Calculated properties

Calculations on the NC–Si–NH–Si–PH2 surface dimer under −1% strain with DFT (PBE) yield a combined strain and steric hindrance energy of 0.84 eV per dimer and an ionization energy (IE) of 5.87 eV. Calculations on the H2P–Si–Si–F surface dimer with DFT (PBE) yield a combined strain and steric hindrance energy of 0.06 eV per dimer and an ionization energy (IE) of 5.29 eV.